DFT results

single Ru atom adsorbed on Nb(110) | r2SCAN+rVV10 | nearest-neighbor Nb distance at the saddle point of the minimum-barrier hop 2.34 Å | transition-state height above the clean surface's topmost atom, for the lowest-barrier hop 1.74 Å | QTAIM (Bader) charge at the saddle point of the lowest-barrier hop -0.88 e | magnitude of the adatom's Hirshfeld spin moment at the transition state of the lowest-barrier hop 0.00 Bohr magnetons